First-principles data

Task: estimate the r²SCAN result for tetragonal Ag3F2 (space group I4/mmm, tetragonal).
Answer: plasma energy 3.80 eV, rms band velocity at the Fermi level 9.33 ×10⁵ m/s, ρ·λ 31.9 ×10⁻¹⁶ Ω m², smallest intraband plasma frequency 1.58 eV, Drude plasma energy (maximum over directions) 4.52 eV and ρλ product along the best axis 22.9 ×10⁻¹⁶ Ω m²

Task: estimate the r²SCAN result for monoclinic Ta3Nb8 (space group C2/m, monoclinic).
Answer: unscreened Drude plasma energy 7.27 eV, minimum unscreened plasma energy over polarizations 7.15 eV, lowest plasmon energy ħω_pl 13.56 eV, negative of the ratio of the real to the imaginary part of the permittivity at 633 nm 0.17, solar-weighted absorptance of an optically thick sample 31 % and visible light transmittance of a 10 nm film 27 %

Q: What does r2SCAN+rVV10 give for orthorhombic Er2YbSe4 (space group Pnma, orthorhombic)?
A: The Fermi-level DOS including spin-orbit effects is 0.68 per eV per atom.

Q: What does r²SCAN give for the 121Sb Mössbauer spectrum of Zr4C2SbP (space group P-6m2)?
A: The Sb isomer shift δ (vs. InSb) is 0.16 mm/s, the eQV_zz(Sb) is 10.96 mm/s, the principal EFG component Vzz at the Sb site is -25.0 ×10²¹ V/m² and the EFG asymmetry parameter η at the Sb site is 0.00.